DFT results

[r²SCAN molecular dynamics] bare silicon (100) with p(2×2) dimer buckling, one impact of a neutral 25 eV Ar atom, incident at 55° from the normal, on a line that passes 0.80 Å from Si at the top and 1.31 Å from Si 1.4 Å below the top, slab at 0 K (remark: not checked against measurements; one trajectory, not a mean): E_kin(reflected Ar) = 9.41 eV, scattered Ar energy normalized to its incident energy = 37.6 %, angle between the outgoing direction of the reflected Ar and the surface normal = 62 degrees, total scattering angle of reflected Ar with respect to the incident beam direction = 68 degrees